DFT results

- TiH₂ (space group P4₂/mnm, #136): PW91 (remark: doubtful: it includes the strain energy of another functional's geometry) energy relative to the fluorite structure 198.7 meV/atom